PBEsol run on SnGe3Se3Te (R3m), (11-20) surface, 4.0 Å film finished: electron affinity χ = 3.97 eV
HISS run on AlAsO4 (P21), (100) surface, 8.9 Å film (remark: doubtful: a missing or small moment may come from starting with too little spin, or none) finished: electron affinity χ = 7.67 eV
HSE06 run on Al₂CaTe₄ (I422), (100) facet, 8.0-Å-thick slab finished: electron affinity χ = 3.45 eV
HISS run on Sc₂Te₃ (Immm), (010) facet, 11.5-Å-thick slab finished: electron affinity χ = 4.19 eV
SCAN run on MgO (P63mc), (11-20) surface, 6.5 Å film finished: electron affinity χ = 2.34 eV; vs measured: MgO (Fm-3m): electron affinity = 1 eV
sX-LDA run on ZnAl4As4Se (R3m), (11-20) surface, 8.0 Å film finished: electron affinity χ = 4.25 eV
PBEsol run on Hg₂MgSSe₂ (Cmc2₁), (010) facet, 3.6-Å-thick slab finished: electron affinity χ = 4.04 eV
PBEsol run on AgPbAsS3 (P21/c), (001) surface, 10.8 Å film finished: electron affinity χ = 3.91 eV
r²SCAN run on CoI₃ (R3̄), 2D sheet, 1 ML finished: electron affinity χ = 4.58 eV
PBEsol run on TlKSe₂ (I4/mcm), (100) facet, 12.0-Å-thick slab finished: electron affinity χ = 4.32 eV
r²SCAN+D3(BJ) run on In₂S₃ (Cm), 2D sheet, 1 ML (remark: doubtful) finished: electron affinity χ = 5.25 eV
vdW-DF2 run on Ag2GeS2Te (Imm2), (010) surface, 11.9 Å film finished: electron affinity χ = 5.13 eV
LDA run on CaZrNi2Sb2 (R3m), (11-20) surface, 6.5 Å film finished: electron affinity χ = 4.02 eV
PBEsol+D3(BJ) run on SnAu₂SrS₄ (I222), (100) facet, 6.5-Å-thick slab finished: electron affinity χ = 3.41 eV
HSE06 run on KGdS2 (R-3m), (11-20) surface, 8.1 Å film finished: electron affinity χ = 1.92 eV
HSE06 run on Ag₂GeTe₃ (Cmc2₁), (010) facet, 11.4-Å-thick slab finished: electron affinity χ = 4.39 eV
PBEsol run on PdTl2F6 (Fm-3m), (110) surface, 12.1 Å film finished: electron affinity χ = 5.62 eV
LAK run on CdPb₂Se₂Te (P3̄m1), (112̄0) facet, 8.6-Å-thick slab finished: electron affinity χ = 3.50 eV
PBEsol run on K₃BP₂ (C2/c), (110) facet, 18.5-Å-thick slab finished: electron affinity χ = 1.39 eV
HSE06 run on Pb₃S₂Se (P2₁/m), (010) facet, 8.4-Å-thick slab finished: electron affinity χ = 3.02 eV
HSE06 run on CuGeSiP₃ (Cm), (010) facet, 3.7-Å-thick slab finished: electron affinity χ = 4.22 eV
HSE06 run on TiGeO₄ (P2₁/c), (001) facet, 4.9-Å-thick slab finished: electron affinity χ = 4.08 eV
rSCAN run on InYSe₃ (P2₁/m), (100) facet, 13.9-Å-thick slab finished: electron affinity χ = 3.87 eV
PBEsol run on YGe2NbO6 (Amm2), (010) surface, 9.3 Å film finished: electron affinity χ = 3.54 eV
LDA run on SnO₂ (Fd3̄m), (001) facet, 8.9-Å-thick slab finished: electron affinity χ = 5.55 eV; vs measured: SnO2 (P42/mnm): electron affinity = 4.45 eV
HSE06 run on CuScOS (P4/nmm), (101) facet, 16.5-Å-thick slab finished: electron affinity χ = 2.75 eV
PBEsol+D3 run on AuCsTeSe₂ (C2/c), (001) facet, 10.9-Å-thick slab finished: electron affinity χ = 3.34 eV
SCAN run on Ge₂SeTe, 2D sheet (remark: doubtful) finished: electron affinity χ = 3.47 eV
HSE06 run on CuCaSb (P6₃/mmc), (112̄0) facet, 4.4-Å-thick slab (remark: doubtful: this k-mesh is coarse for a metal) finished: electron affinity χ = 2.82 eV
vdW-DF3-opt1 run on Y4Zr3O12 (R-3), (10-11) surface, 9.6 Å film finished: electron affinity χ = 2.01 eV
r²SCAN run on HgCd₂Se₂Te (Imm2), (010) facet, 11.1-Å-thick slab finished: electron affinity χ = 4.45 eV
PBEsol run on MgFr₂F₄ (I4/mmm), (100) facet, 6.3-Å-thick slab finished: electron affinity χ = 1.60 eV